First-principles data

Within LDA, a (001) thin film of AlCu (thickness ≈ 13 Å, indices referred to the ordered cell) is found to have a work function Φ of 4.69 eV.

Within HSE06, the (11-20) surface of Sc3AlN4 (R-3m) (6.2 Å film) is found to have a theoretical electronic band gap of 2.28 eV.

A sheet of Pt4SSe7 (Pm) (1 layer) was studied in PBE+D3(BJ), where its ΔEf equals -0.23 eV/atom.

CoFe (001) (Imma) (4.0 Å thick) was studied in r²SCAN (remark: doubtful: it includes the strain energy of another functional's geometry), where its specific surface energy equals 2.50 J/m².